formula; space group; theory; calculated least direct gap [eV]
orthorhombic Sr2MgZrO5; Ima2; HSE06; 4.95